First-principles data

- rock salt RbBr, +1.5% (110) biaxial strain: PBEsol mean electron effective mass 0.37 m_e
- monoclinic ordered In0.5Al0.5N (space group Cm), +0.8% (001) biaxial strain: PBEsol mean electron effective mass 0.15 m_e
- orthorhombic ordered Mg0.5Hg0.5Se0.5Te0.5 (space group Pmm2): MS2 mean electron effective mass 0.10 m_e
- Ga2BAl3N6 (space group P31m), +2% biaxial strain in the (0001) plane: revPBE mean electron effective mass 0.28 m_e
- GeSc2Te4 (space group I-4m2): PBE (remark: doubtful: the gap is so narrow that the bands may be inverted) mean electron effective mass 0.40 m_e
- hexagonal TlScS2 (space group P63/mmc): PBEsol (remark: doubtful) mean electron effective mass 0.95 m_e
- tetragonal ordered In0.5Ga0.25Al0.25P (space group P-4m2), -1% (001) biaxial strain: PBEsol mean electron effective mass 0.12 m_e
- cubic NaI (space group Fm-3m): PBE+D3 mean electron effective mass 0.28 m_e